[PET-OMat-S (machine-learned potential)] In3GaAs4 [Amm2]: cell volume per atom = 28.2 Å3/atom
[SevenNet-0 (machine-learned potential)] B3Al2Sb5 [Imm2]: arithmetic mean of the Voigt and Reuss shear moduli = 27.75 GPa, Hill Young's modulus EH = 74.42 GPa, Poisson's ratio (Voigt–Reuss–Hill average) = 0.341, HV (empirical estimate) = 4.190 GPa, aggregate compressional wave velocity VP = 4.697 km/s, transverse acoustic velocity vT in polycrystalline form = 2.307 km/s